SrSnS2 in #123 (cell parameters taken from CaSnS2) was studied in r²SCAN, where its nearest-neighbor distance averaged over all atoms equals 2.877 Å and its mean distance d_avg of the 6 nearest atoms from the Sr site equals 2.879 Å.
wurtzite-derived Mg2SbN3 (uniaxially strained by -2.4% along [001], zero transverse strain) was studied in r²SCAN, where its nearest-neighbor distance averaged over all atoms equals 1.997 Å, its min. N–1NN distance equals 1.948 Å and its longest N–neighbour distance in the first coordination sphere equals 2.143 Å.
Ti3SnO8 in #215 (cell parameters taken from Zr3SnO8) was studied in HSE, where its nearest-neighbor distance averaged over all atoms equals 2.063 Å and its mean distance d_avg of the 8 nearest atoms from the Ti site equals 2.204 Å.
AgZnSO4F in #15 (cell parameters taken from NaZnSO4F) was studied in HSE, where its nearest-neighbor distance averaged over all atoms equals 1.685 Å and its mean distance d_avg of the 5 nearest atoms from the Ag site equals 2.435 Å.
Within r²SCAN, Ba3GeN in #221 (cell parameters taken from Ba3SnN) is found to have a nearest-neighbor distance averaged over all atoms of 2.997 Å and a mean distance d_avg of the 12 nearest atoms from the Ge site of 3.914 Å.
Ga3Al4P7 in #160 (cell parameters taken from Ga3Al4As7) was studied in r²SCAN, where its nearest-neighbor distance averaged over all atoms equals 2.455 Å and its mean distance d_avg of the 4 nearest atoms from the P site equals 2.457 Å.
Ti3Cu in #223 (cell parameters taken from Ti3Pd) was studied in r²SCAN, where its nearest-neighbor distance averaged over all atoms equals 2.595 Å and its mean distance d_avg of the 12 nearest atoms from the Cu site equals 2.818 Å.
Within HSE, chalcopyrite CdSnP2 in I-42d (+1.5% shear strain between [110] and [001]) is found to have a nearest-neighbor distance averaged over all atoms of 2.530 Å, a min. Sn–1NN distance of 2.513 Å and a longest Sn–neighbour distance in the first coordination sphere of 2.524 Å.
Ba2Zn2SiPb in #187 (+1.5% shear, axes [1-100] and [11-20]) was studied in r²SCAN, where its nearest-neighbor distance averaged over all atoms equals 2.925 Å, its min. Si–1NN distance equals 2.611 Å and its longest Si–neighbour distance in the first coordination sphere equals 2.672 Å.
Within r²SCAN, Nb4CSb2P in P-3m1 (on the lattice of Zr4CSb2P) is found to have a nearest-neighbor distance averaged over all atoms of 2.551 Å and a mean distance d_avg of the 3 nearest atoms from the Nb site of 2.403 Å.
MgCuF4 in #14 was studied in HSE (remark: doubtful: two programs disagree under PBEsol), where its nearest-neighbor distance averaged over all atoms equals 1.931 Å.
Ca2P in #58 (cell parameters taken from Sr2P) was studied in GGA-PBEsol, where its nearest-neighbor distance averaged over all atoms equals 2.956 Å and its mean distance d_avg of the 3 nearest atoms from the Ca site equals 3.002 Å.
Within r²SCAN, PbO in #194 (cell parameters taken from BaO) is found to have a nearest-neighbor distance averaged over all atoms of 2.742 Å and a mean distance d_avg of the 6 nearest atoms from the Pb site of 2.742 Å.
YGaO2S in P4mm (on the lattice of YAlO2S) was studied in r²SCAN, where its nearest-neighbor distance averaged over all atoms equals 2.058 Å and its mean distance d_avg of the 4 nearest atoms from the Ga site equals 1.944 Å.
Within r²SCAN, TaPd2 in #71 (uniaxially strained by -2.25% along [001], zero transverse strain) is found to have a nearest-neighbor distance averaged over all atoms of 2.746 Å, a min. Ta–1NN distance of 2.756 Å and a longest Ta–neighbour distance in the first coordination sphere of 2.876 Å.
YFe2Ga2C in P4/mmm (+3% biaxial strain in the (001) plane, other dimensions held) was studied in r²SCAN, where its nearest-neighbor distance averaged over all atoms equals 2.268 Å, its min. C–1NN distance equals 1.972 Å and its longest C–neighbour distance in the first coordination sphere equals 1.972 Å.
Within GGA-PBEsol, Sc4AlGaN2 in #187 (cell parameters taken from Sc4InGaN2) is found to have a nearest-neighbor distance averaged over all atoms of 2.417 Å and a mean distance d_avg of the 12 nearest atoms from the Al site of 3.135 Å.
Within r²SCAN, Ga2SbBi in #115 (cell parameters taken from In2SbBi) is found to have a nearest-neighbor distance averaged over all atoms of 2.870 Å and a mean distance d_avg of the 4 nearest atoms from the Ga site of 2.883 Å.
CoNiZnSn in #119 (cell parameters taken from CoNiZnGe) was studied in GGA-PBEsol, where its nearest-neighbor distance averaged over all atoms equals 2.482 Å and its mean distance d_avg of the 12 nearest atoms from the Sn site equals 2.551 Å.
Within HSE, CsRbCd2As2 in P-3m1 (on the lattice of CsKCd2As2) is found to have a nearest-neighbor distance averaged over all atoms of 3.020 Å and a mean distance d_avg of the 12 nearest atoms from the Rb site of 3.718 Å.
Within r²SCAN, W4C2SiGe in #187 (cell parameters taken from Ta4C2SiGe) is found to have a nearest-neighbor distance averaged over all atoms of 2.299 Å and a mean distance d_avg of the 3 nearest atoms from the W site of 2.173 Å.
LaBiCu2O2Te2 in #99 (cell parameters taken from LaYCu2O2Te2) was studied in GGA-PBEsol, where its nearest-neighbor distance averaged over all atoms equals 2.471 Å and its mean distance d_avg of the 4 nearest atoms from the Bi site equals 2.333 Å.
Within GGA-PBEsol, BaCuAgGeS3Se in #1 (cell parameters taken from SrCuAgGeS3Se) is found to have a nearest-neighbor distance averaged over all atoms of 2.385 Å and a mean distance d_avg of the 8 nearest atoms from the Ba site of 3.155 Å.
Within r²SCAN, NbIrGe in #216 (cell parameters taken from NbIrSn) is found to have a nearest-neighbor distance averaged over all atoms of 2.687 Å and a mean distance d_avg of the 4 nearest atoms from the Ge site of 2.687 Å.
ordered Hf0.25Zr0.75C in #8 (cell parameters taken from HfZr3B4) was studied in r²SCAN, where its nearest-neighbor distance averaged over all atoms equals 2.151 Å and its mean distance d_avg of the 2 nearest atoms from the C site equals 2.277 Å.
Within r²SCAN, Ga3AlP3Sb in #38 (cell parameters taken from Ga3AlP3As) is found to have a nearest-neighbor distance averaged over all atoms of 2.351 Å and a mean distance d_avg of the 4 nearest atoms from the Sb site of 2.507 Å.
Cs2Au2HfSe3S in #1 (cell parameters taken from Cs2Ag2HfSe3S) was studied in r²SCAN, where its nearest-neighbor distance averaged over all atoms equals 2.763 Å and its mean distance d_avg of the 4 nearest atoms from the Au site equals 2.667 Å.
Nb2Ga in #189 (cell parameters taken from Nb2Si) was studied in r²SCAN, where its nearest-neighbor distance averaged over all atoms equals 2.637 Å and its mean first-shell distance at the Ga site equals 2.678 Å.
ZrSSe in #164 (cell parameters taken from PtSSe) was studied in r2SCAN+D3(BJ), where its nearest-neighbor distance averaged over all atoms equals 2.540 Å and its mean distance d_avg of the 6 nearest atoms from the Zr site equals 2.562 Å.
Within r²SCAN, Hf4ZnGeC2 in #187 (cell parameters taken from Hf4AuGeC2) is found to have a nearest-neighbor distance averaged over all atoms of 2.429 Å and a mean distance d_avg of the 12 nearest atoms from the Zn site of 3.115 Å.
La4O4TeS in #65 (under biaxial strain of +1.6% in the (100) plane, other dimensions fixed) was studied in r²SCAN, where its nearest-neighbor distance averaged over all atoms equals 2.613 Å, its min. La–1NN distance equals 2.385 Å and its longest La–neighbour distance in the first coordination sphere equals 2.385 Å.
LaHfPd2 in P4/mmm was studied in r²SCAN (remark: doubtful), where its nearest-neighbor distance averaged over all atoms equals 2.920 Å, its a-axis lattice constant equals 3.361 Å, its lattice parameter c equals 7.502 Å and its mean distance d_avg of the 8 nearest atoms from the Hf site equals 2.795 Å.